Simulation summary

mBEEF gives AuPd₇ (space group Fm3̄m, #225) a near-Fermi-level density of states (DOS, window half-width ≈ 0.2 eV) of 1.606 states/eV per atom.
LDA predicts that Ti6Al2C (space group P-62m) (on the lattice of Ti6Ga2C) has a near-Fermi-level density of states (DOS, window half-width ≈ 0.2 eV) of 0.865 states/eV per atom.
r2SCAN predicts that ruthenium dioxide (space group P4₂/mnm, #136) (+1% [100] uniaxial strain) has a near-Fermi-level density of states (DOS, window half-width ≈ 0.2 eV) of 0.509 states/eV per atom, a direction-averaged ω_p of 3.440 eV, a direction-averaged ρλ of 13.75 10⁻¹⁶ Ω m², a strain energy of 0.323 meV per atom and a uniaxial stress (+ tensile, − compressive) of 0.998 GPa. Measurements on unstrained RuO2 (P42/mnm) find a plasma energy of 5.22 eV (Drude term of Drude-Lorentz fit, bulk).
PBEsol predicts that MoTa (space group Imma, #74) has a near-Fermi-level density of states (DOS, window half-width ≈ 0.2 eV) of 0.580 states/eV per atom, an average electron speed at the Fermi level of 6.398 10⁵ m/s, a direction-averaged ω_p of 6.923 eV and a direction-averaged ρλ of 8.006 10⁻¹⁶ Ω m².
optB88-vdW gives Pt₂Se₃Te (space group P3m1, #156) a near-Fermi-level density of states (DOS, window half-width ≈ 0.2 eV) of 0.293 states/eV per atom.
PBEsol predicts that NiCo₄ (space group Immm, #71) (+1.2% (100) biaxial strain) has a near-Fermi-level density of states (DOS, window half-width ≈ 0.2 eV) of 1.109 states/eV per atom, a spin polarisation of the electronic states near the Fermi level of -72.86 %, a largest local spin magnetic moment μ_spin of 1.705 μ_B, a strain energy of 4.325 meV per atom and a mean in-plane normal stress in the tension-positive convention of 5.356 GPa.
LAK gives L12 Pt₃V (-2% [111] uniaxial strain) a near-Fermi-level density of states (DOS, window half-width ≈ 0.2 eV) of 0.813 states/eV per atom, a spin polarisation of the electronic states near the Fermi level of 43.82 %, a largest local spin magnetic moment μ_spin of 1.722 μ_B, a strain energy of 5.849 meV per atom and a uniaxial stress (+ tensile, − compressive) of -6.110 GPa. Experiment gives unstrained Pt3V (phase not stated) an ordered moment of 1 μB (for V, 1.7 K, atomically ordered).
LDA predicts that YTi2N3 (space group I4/mmm) has a near-Fermi-level density of states (DOS, window half-width ≈ 0.2 eV) of 0.394 states/eV per atom.
HSE06 predicts that AgPtCd₂ (space group Pmmm, #47) has a near-Fermi-level density of states (DOS, window half-width ≈ 0.2 eV) of 0.276 states/eV per atom and an average electron speed at the Fermi level of 11.23 10⁵ m/s.
LDA gives ZrHf₃CN₃ (space group I4mm, #107) (at the lattice parameters of Hf₃TiCN₃) a near-Fermi-level density of states (DOS, window half-width ≈ 0.2 eV) of 0.258 states/eV per atom.
r2SCAN predicts that Heusler Co₂MnSi (+1% (001) biaxial strain) has a near-Fermi-level density of states (DOS, window half-width ≈ 0.2 eV) of 0.284 states/eV per atom, an average electron speed at the Fermi level of 5.583 10⁵ m/s, a spin polarisation of the electronic states near the Fermi level of 98.47 %, a largest local spin magnetic moment μ_spin of 3.164 μ_B, a strain energy of 2.157 meV per atom and a mean in-plane normal stress in the tension-positive convention of 3.289 GPa. Experimentally, unstrained Co2MnSi (Heusler, Fm-3m) has an ordered moment of 3.57 μB (for Mn).
LDA predicts that aluminum diboride (space group P6/mmm, #191) (uniaxial strain ∥ [112̄0]: +2.4%, transverse dimensions constant) has a near-Fermi-level density of states (DOS, window half-width ≈ 0.2 eV) of 0.121 states/eV per atom, a strain energy of 8.371 meV per atom and a uniaxial stress (+ tensile, − compressive) of 13.06 GPa.